First-principles data

Formula; Symmetry; System; Method; Remark; K0 [GPa]
HgZn5SSe5; R3, no. 146; -; Stillinger-Weber (force field); -; 73
MnFe8Pt3; Pmmm; -; r2SCAN; "not the ground state; doubtful: it relaxed to a cell whose proportions differ from the given one's by over 8%"; 175
InNiCoSb; Pmma, no. 51; -; MACE-MPA-0 (machine-learned potential); -; 104
AlNb4GeC2; P-6m2, no. 187; -; PBEsol; -; 193
Sn4CuInNi2; P-3m1, no. 164; on the lattice of Ni2PdCuSn4; SevenNet-l3i5 (machine-learned potential); -; 118
Al7Ni3Pt2Rh2; P4/mmm, no. 123; -; PBEsol; -; 193
AuCu3-type Pd3La; -; -; r2SCAN; -; 120
In5Au6; C2/m, no. 12; -; MACE-MPA-0 (machine-learned potential); -; 63
Sr2SI2; R-3m; -; LDA; -; 26
PtSbSe; Pmn21, no. 31; -; LDA; -; 122
AlAuGeSe4; I-4, no. 82; -; PBEsol; -; 40
Pd5Mo; P-62m, no. 189; -; PBEsol; -; 230
Al4Ni3Ru; P4/mmm, no. 123; -; r2SCAN; -; 188
CoRu3TaTi3; P4mm, no. 99; -; MACE-MPA-0 (machine-learned potential); -; 212
GaPtTiLi; F-43m, no. 216; -; PBEsol; -; 150
CdLaPO; R-3m, no. 166; -; SevenNet-0 (machine-learned potential); -; 74